Calculated properties

r2SCAN run on Y7In3N2 (Cmmm) finished: magnetic moment = 0.00 Bohr magnetons per atom